Simulation summary

According to HSE06, TmSeO₃Cl (Pnma, orthorhombic) has a net spin moment of 0.33 Bohr magnetons per atom. According to r2SCAN, a (0001)-oriented Pd₂Sn₃ surface (P6₃/mmc, hexagonal) (film thickness 13.0 Å) (remark: doubtful) has a density of electronic states g(E) within roughly 0.2 eV on either side of the Fermi level of 0.443 states/eV per atom. At the PET-OMat-S (machine-learned potential) level, Cs₃Rb₂AuBi₂ (R-3m, rhombohedral) shows an elastic stiffness c44 of 1.42 GPa, a Poisson's ratio (Voigt–Reuss–Hill average) of 0.351, a longitudinal sound speed in the polycrystalline material of 1.768 km s⁻¹, a shear sound speed (polycrystalline) of 0.847 km s⁻¹ and an elastic-constant Debye temperature TD of 78.33 K. At the PBEsol level, Ti2NiP (P21/m) shows a density of electronic states g(E) within roughly 0.2 eV on either side of the Fermi level of 0.788 states/eV per atom.